Simulation summary

With r2SCAN, we obtain for Sr2GaSiN (space group P2_1/m, No. 11) a lattice constant a of 6.911 Å, a lattice constant b of 4.034 Å, a lattice constant c of 8.766 Å, a density of 4.115 g/cm³, a mean distance to the nearest neighbour of 2.284 Å and a β of the conventional cell of 108.6 °.
Calculations on ordered SnZnSe0.5Te1.5 (space group R-3m, No. 166) with PET-OMAD-S (machine-learned potential) yield a shear modulus (Hill average) of 20.43 GPa, a Young's modulus (Hill average) of 54.41 GPa, an elastic constant C11 of 72.38 GPa, an elastic constant C12 of 41.01 GPa, an elastic constant C13 of 43.70 GPa and an elastic constant C33 of 86.49 GPa.
With rSCAN, we obtain for Ti3Si (space group Pmmn, No. 59) a density of states within about 0.2 eV of the Fermi level of 0.693 states/eV per atom.
Calculations on BaBiPS4 (space group C2/m, No. 12) with PET-OMAD-S (machine-learned potential) yield a lowest optical phonon at the zone centre (negative if imaginary) of -44.28 cm⁻¹.
With PBEsol, we obtain for In8N3As4Sb (space group P3m1, No. 156) a volume of 23.7 Å³/atom.
With PET-OMat-S (machine-learned potential), we obtain for Y2TiNiSi2 (space group P-4m2, No. 115) a formation energy of -0.71 eV/atom.
Calculations on Hf3VCo4 (space group P4/mmm, No. 123) (-2% biaxial strain parallel to (001)) with HISS yield a calculated band gap of 0.00 eV.
With PBEsol, we obtain for PtAuAs2 (space group P-3m1, No. 164) a density of states within about 0.2 eV of the Fermi level of 0.460 states/eV per atom and a mean Fermi velocity of 5.977 10⁵ m/s.
Calculations on PdHgIn4 (space group Fd-3m) with PET-MAD-S 1.6 (machine-learned potential) yield a shear modulus (Hill average) of 17.30 GPa, a Young's modulus (Hill average) of 47.28 GPa, a highest zone-centre vibration of the computed cell of 164.9 cm⁻¹, an energy relative to the P4/mmm order of 3.573 meV/atom, a Poisson's ratio (Hill average) of 0.366 and a longitudinal speed of sound in a polycrystal of 3.048 km/s.
Calculations on CoRu2 (space group Cmcm, No. 63) with PBEsol yield a bulk modulus of 320 GPa.
Calculations on Cd4Zn2S3Te3 (space group Cm) with evGW0@r2SCAN yield a calculated band gap of 1.24 eV.
With PBEsol, we obtain for Sc2Ge3 (space group Immm) a formation energy of -0.71 eV/atom.